DFT results

## CaSn2 (space group #164)
r2SCAN results
lowest optical phonon at the zone centre (negative if imaginary): 130.7 cm⁻¹

## Ba3Mn2O5 (space group #71)
PBEsol results
remark: not the ground state
lowest optical phonon at the zone centre (negative if imaginary): 74.65 cm⁻¹

## HP1-S2Si
HSE06+D3 results
lowest optical phonon at the zone centre (negative if imaginary): 76.30 cm⁻¹

## MoRu3Al2 (space group P4/mmm)
HSE12s results
lowest optical phonon at the zone centre (negative if imaginary): 123.2 cm⁻¹

## Ge2HfTa2Zr (space group #107)
HSE06 results
lowest optical phonon at the zone centre (negative if imaginary): 103.3 cm⁻¹

## Pt7Sc (space group #225)
MACE-MPA-0 (machine-learned potential) results
lowest optical phonon at the zone centre (negative if imaginary): 74.01 cm⁻¹

## Lu2B2O4SeS (space group Cm)
PBEsol results
lowest optical phonon at the zone centre (negative if imaginary): 72.59 cm⁻¹
mean electronic relative permittivity: 4.251
long-wavelength refractive index (mean over directions): 2.062

## GeO4Zn2 (space group #121)
r2SCAN results
lowest optical phonon at the zone centre (negative if imaginary): 139.1 cm⁻¹
mean electronic relative permittivity: 3.350
long-wavelength refractive index (mean over directions): 1.830
birefringence (extraordinary less ordinary index): 0.014
lab value: GeO4Zn2 (hexagonal, R-3): refractive index = 1.802 (at 589 nm, along c)

## Fe4HfSi3 (space group P4/mmm), -3% biaxial strain in the (001) plane, other dimensions held
MACE-MPA-0 (machine-learned potential) results
lowest optical phonon at the zone centre (negative if imaginary): 169.0 cm⁻¹

## As3In5PSb (space group #44)
GFN1-xTB (tight binding) results
lowest optical phonon at the zone centre (negative if imaginary): -26.75 cm⁻¹

## Hf3ZrSe8 (space group P-3m1), at 4 GPa
r2SCAN+rVV10 results
lowest optical phonon at the zone centre (negative if imaginary): 23.20 cm⁻¹

## Sr2MgPbS4 (space group P2/m)
PET-OMAD-S (machine-learned potential) results
lowest optical phonon at the zone centre (negative if imaginary): 61.07 cm⁻¹

## HfSc3Ir2 (space group Fmm2), on the lattice of HfSc3Co2
PBEsol results
lowest optical phonon at the zone centre (negative if imaginary): 83.48 cm⁻¹

## GaIn3SSe3 (space group #8)
HSE06+D3(BJ) results
lowest optical phonon at the zone centre (negative if imaginary): 45.45 cm⁻¹

## Cs2VI3F (space group Immm)
HISS results
lowest optical phonon at the zone centre (negative if imaginary): 28.30 cm⁻¹

## In2NP (space group #156), ε_biax = -1.5% in the (0001) plane
r2SCAN results
lowest optical phonon at the zone centre (negative if imaginary): 41.13 cm⁻¹

## HgZn4Se4Te (space group Imm2)
Stillinger-Weber (force field) results
lowest optical phonon at the zone centre (negative if imaginary): 44.31 cm⁻¹

## MgCdZnO3 (space group P-3m1), -2% uniaxial strain along [0001]
r2SCAN results
lowest optical phonon at the zone centre (negative if imaginary): 63.57 cm⁻¹
mean electronic relative permittivity: 4.411
long-wavelength refractive index (mean over directions): 2.100

## wolframite-type MoNiO4, (010) biaxial strain, ε_∥ = +2%, ε_⊥ = 0
HSE06 results
remark: not the ground state
lowest optical phonon at the zone centre (negative if imaginary): 78.19 cm⁻¹

## LaZnPO (space group R-3m), -4.5% uniaxial strain along [11-20], other dimensions held
PBEsol results
lowest optical phonon at the zone centre (negative if imaginary): 70.44 cm⁻¹

## ILi (space group #164)
r2SCAN+D3(BJ) results
lowest optical phonon at the zone centre (negative if imaginary): 47.56 cm⁻¹

## CGe4Sn3 (space group #156), at 1.5 GPa
r2SCAN results
lowest optical phonon at the zone centre (negative if imaginary): 31.51 cm⁻¹

## C6Nb2Si3Ta (space group #156)
PET-MAD-S 1.6 (machine-learned potential) results
lowest optical phonon at the zone centre (negative if imaginary): 64.43 cm⁻¹

## MnFeInGa (space group Pmmm)
r2SCAN results
lowest optical phonon at the zone centre (negative if imaginary): 114.2 cm⁻¹